Simulation summary

Task: estimate the a learned potential result for Li₂BeSi (R3̄m) (pair: Be Si).
Answer: minimum energy cost of exchanging two atoms (MLIP) 1.25 eV and energy above this structure of the most favorable alternative small-cell ordering from a machine-learned interatomic potential -9 meV atom⁻¹

Task: estimate the a learned potential result for NiAs-type TiSb.
Answer: minimum energy cost of exchanging two atoms (MLIP) 6.11 eV

Task: estimate the a learned potential result for WReTe2 (Pm) (pair: Re W).
Answer: minimum energy cost of exchanging two atoms (MLIP) -0.03 eV

Task: estimate the a learned potential result for Ru₃Rh₃Ge₈ (I4̄) (pair: Rh Ru).
Answer: minimum energy cost of exchanging two atoms (MLIP) -0.13 eV and energy above this structure of the most favorable alternative small-cell ordering from a machine-learned interatomic potential -8 meV atom⁻¹